alpha-gallium sesquioxide (R-3c, no. 167), point defect Gd(Ga)
functional: hybrid DFT (HSE06)
d_min(Gd–O), q = +2: 2.09 angstrom
Gd off-site displacement, q = +2: 0.56 angstrom
d_min(Gd–O), q = +1: 2.14 angstrom
Gd off-site displacement, q = +1: 0.35 angstrom
d_min(Gd–O), q = 0: 2.11 angstrom
Gd off-site displacement, q = 0: 0.31 angstrom

monoclinic zirconium(IV) oxide, point defect Gd(Zr)
functional: DD-RSH-CAM
remark: this charge state isn't settled
d_min(Gd–O), q = +1: 2.20 angstrom
Gd off-site displacement, q = +1: 0.19 angstrom
d_min(Gd–O), q = -1: 2.21 angstrom
Gd off-site displacement, q = -1: 0.06 angstrom

ZrSiO4 (I41/amd), Gd on Si's site
functional: DFT (r2SCAN)
d_min(Gd–O), q = +3: 2.04 angstrom
Gd off-site displacement, q = +3: 1.56 angstrom
d_min(Gd–O), q = +2: 2.06 angstrom
Gd off-site displacement, q = +2: 1.37 angstrom
d_min(Gd–O), q = 0: 2.05 angstrom
Gd off-site displacement, q = 0: 0.64 angstrom

hafnium(IV) oxide (HfO2) (P42/nmc, no. 137), point defect Gd(Hf)
functional: DD-RSH-CAM
remark: this charge state isn't settled
d_min(Gd–O), q = +1: 2.20 angstrom
Gd off-site displacement, q = +1: 0.05 angstrom
d_min(Gd–O), q = -1: 2.27 angstrom
Gd off-site displacement, q = -1: 0.00 angstrom